Computed values

| crystal | case | theory | remark | shortest nonbonded distance from adsorbate Si to surface O [Å] | largest change in Si-F bond length on adsorption [Å] |
|---|---|---|---|---|---|
| SiF4 adsorbed on TiN(111), with a full layer of O in the places of the next N | coverage 1.08 per nm², intact | r2SCAN+rVV10 | an idealized termination | 2.99 | 0.002 |